double perovskite Sr2SmSbO6 was studied in DFT-r2SCAN, where its theoretical density equals 6.21 g/cm³ and its energy relative to the most stable decomposition products equals -42 meV/atom. Experimentally, Sr2SmSbO6 (tetragonal) has a density of 6.26 g/cm³.

CuHgBeAlTe4 (I-4) was studied in DFT-r2SCAN, where its theoretical density equals 6.04 g/cm³, its energy relative to the most stable decomposition products equals 15 meV/atom and its cohesive energy Ec equals 2.97 eV/atom.

Rb2NpO4 (I4/mmm) was studied in DFT-r2SCAN, where its theoretical density equals 6.02 g/cm³, its energy relative to the most stable decomposition products equals -122 meV/atom and its cohesive energy Ec equals 5.17 eV/atom.

Within DFT-r2SCAN, Sr5GaO2 (Cmmm) is found to have a theoretical density of 4.21 g/cm³, an energy relative to the most stable decomposition products of 79 meV/atom, a cohesive energy Ec of 3.72 eV/atom and an electronic DOS g(EF) of 0.05 per eV per atom.

Within r2SCAN+rVV10, AlOsNF6 (C2/m) is found to have a theoretical density of 4.32 g/cm³, an energy relative to the most stable decomposition products of 210 meV/atom and a cohesive energy Ec of 4.78 eV/atom.

Li5AlO4 (Pmmn) was studied in DFT-r2SCAN, where its theoretical density equals 2.27 g/cm³, its energy relative to the most stable decomposition products equals 5 meV/atom and its cohesive energy Ec equals 4.67 eV/atom. As measured, Li5AlO4 (phase not stated) has a density of 2.22 g/cm³.

SrIrO4 (I4_1/a) was studied in DFT-r2SCAN, where its theoretical density equals 6.38 g/cm³ and its cohesive energy Ec equals 4.85 eV/atom.

Within DFT-r2SCAN, Be4ScTe6 (P-3m1) is found to have a theoretical density of 5.16 g/cm³, an energy relative to the most stable decomposition products of 78 meV/atom, a cohesive energy Ec of 3.57 eV/atom and an electronic DOS g(EF) of 0.19 per eV per atom.

CaLa2HfO6 (P2_1/c) was studied in DFT-r2SCAN, where its theoretical density equals 6.81 g/cm³, its energy relative to the most stable decomposition products equals -5 meV/atom and its cohesive energy Ec equals 7.03 eV/atom.

CaZnGe2N4 (I-4) was studied in DFT-r2SCAN, where its theoretical density equals 5.10 g/cm³, its energy relative to the most stable decomposition products equals 78 meV/atom and its cohesive energy Ec equals 4.28 eV/atom.

Within DFT-r2SCAN, Ti4CuAu3 (Pmm2) is found to have a theoretical density of 10.82 g/cm³, an energy relative to the most stable decomposition products of 20 meV/atom, a cohesive energy Ec of 4.49 eV/atom and an electronic DOS g(EF) of 0.69 per eV per atom.

PdTe3 (P-3m1) was studied in DFT-r2SCAN, where its theoretical density equals 7.57 g/cm³, its energy relative to the most stable decomposition products equals 38 meV/atom, its cohesive energy Ec equals 2.94 eV/atom and its electronic DOS g(EF) equals 0.53 per eV per atom.

KSiON (P2_12_12_1) was studied in DFT-r2SCAN, where its theoretical density equals 3.00 g/cm³, its energy relative to the most stable decomposition products equals 62 meV/atom and its cohesive energy Ec equals 5.10 eV/atom.

CuGe2N3 (Cmc2_1) was studied in DFT-r2SCAN, where its theoretical density equals 6.19 g/cm³, its energy relative to the most stable decomposition products equals 110 meV/atom and its cohesive energy Ec equals 4.36 eV/atom.

Within r2SCAN+rVV10, Rb2PdTe2 (Immm) is found to have a theoretical density of 5.10 g/cm³, an energy relative to the most stable decomposition products of -31 meV/atom and a cohesive energy Ec of 3.14 eV/atom.

Cu5PdGe5O14(CO4) (P1) was studied in r2SCAN+U, where its theoretical density equals 3.74 g/cm³ and its energy relative to the most stable decomposition products equals 112 meV/atom.

Ta2W3Sn (P4/nmm) was studied in DFT-r2SCAN, where its theoretical density equals 15.61 g/cm³, its energy relative to the most stable decomposition products equals 132 meV/atom, its cohesive energy Ec equals 7.15 eV/atom and its electronic DOS g(EF) equals 0.63 per eV per atom.

Within DFT-r2SCAN, CaO is found to have a theoretical density of 3.39 g/cm³, an energy relative to the most stable decomposition products of -968 meV/atom and a cohesive energy Ec of 5.68 eV/atom. In the lab, it shows a density of 3300 kg/m³ (cubic, 293 K) and a cohesive energy of 5.503 eV per atom (standard enthalpy of atomisation).

HfZr2Au2N2 (R-3m) was studied in DFT-r2SCAN, where its theoretical density equals 12.08 g/cm³, its energy relative to the most stable decomposition products equals 175 meV/atom, its cohesive energy Ec equals 6.10 eV/atom and its electronic DOS g(EF) equals 0.35 per eV per atom.

Sc2C (R-3m) was studied in DFT-r2SCAN, where its theoretical density equals 3.18 g/cm³, its energy relative to the most stable decomposition products equals -80 meV/atom, its cohesive energy Ec equals 5.80 eV/atom and its electronic DOS g(EF) equals 0.54 per eV per atom.

Mn7Ge4 (Cm) was studied in DFT-r2SCAN, where its theoretical density equals 6.75 g/cm³, its energy relative to the most stable decomposition products equals 75 meV/atom, its cohesive energy Ec equals 3.58 eV/atom and its electronic DOS g(EF) equals 0.48 per eV per atom.

Ba3PtAu2Al9 (P4/nmm) was studied in DFT-r2SCAN, where its theoretical density equals 6.06 g/cm³, its energy relative to the most stable decomposition products equals 42 meV/atom, its cohesive energy Ec equals 3.95 eV/atom and its electronic DOS g(EF) equals 0.46 per eV per atom.

Within r2SCAN+rVV10, Ac2MgZrTe6 (P2_1/c) is found to have a theoretical density of 6.70 g/cm³, an energy relative to the most stable decomposition products of 16 meV/atom and a cohesive energy Ec of 4.52 eV/atom.

CoSc9Ga2Ta3Nb9O48 (P1) was studied in DFT-r2SCAN, where its theoretical density equals 5.57 g/cm³ and its energy relative to the most stable decomposition products equals 15 meV/atom.